Simulation summary

## MgRhPdZn [F-43m]
r2SCAN meta-GGA results
plasma frequency: 5.54 eV
rms Fermi velocity: 7.41 ×10⁵ m/s
resistivity times mean free path: 13.8 ×10⁻¹⁶ Ω m²